DFT results

We ran r2SCAN+rVV10//rev-vdW-DF2 on CH₃CH₂O adsorbed on the Mo(110) surface precovered with 5.3 × 10^14 Br atoms/cm² (cell cross-section 1.12 nm^2) (remark: the same calculation in rev-vdW-DF2 missed its lab check on clean surfaces; the layer rearranges into a higher form than its reference, and a lower one may exist) and found that its formation energy (against CH4(g), H2O(g) and H2(g)) is 0.26 eV and its change in adsorption energy from the clean surface (positive if weaker) is 0.40 eV. We ran ωB97M-V//ωB97X-D3(BJ) on the gas-phase bond fission of GeFI₂ yielding GeFI + I (remark: not checked against measurements) and found that its bond dissociation energy at 0 K is 0.72 eV. When a Zn atom (bonded to 4 O; 2.75 Å from the defect) at interstitial H (charge -1; as a hydroxyl; nearest metals Zn at 2.5 Å, Zn at 2.5 Å, Zn at 2.6 Å, In at 2.6 Å and In at 2.6 Å) in amorphous indium zinc oxide with an atomic In:Zn ratio of 1:1 is calculated with LAK on r2SCAN geometries (remark: such values missed their lab check; a learned potential made the glass; metals trap two of the electrons, and in HSE06 such forms are almost never as stable as charge +1), the quadrupole coupling C_Q of ⁶⁷Zn is 42.4 MHz. When a C atom (bonded to 3 H and C) of intact adsorbed EtCOOH on dehydrated a-SiO₂ (strained, exposed Si sites, 1.4 free OH nm⁻²) (surface coverage 0.69 nm⁻²) is calculated with HSE06 ΔSCF on r2SCAN+rVV10 geometries (remark: its lab check passed, but had no case like this; one small patch, and a learned potential made the glass; the surface is metastable, as it has a lower form; at best metastable, as a reacted form is lower), the core-level C 1s binding energy (from the vacuum level of the adsorbate-free surface, calibrated to one measured line) is 291.43 eV.